Simulation summary

When a freestanding sheet of ZnCdCl₄ (both in-plane lattice constants changed by +2%) is calculated with PW91, the conduction band minimum below the vacuum level is 4.10 eV.
When AgIn₂Sr (space group P4/mmm, #123) is calculated with PET-OMat-S (machine-learned potential), the bulk elastic modulus is 38 GPa.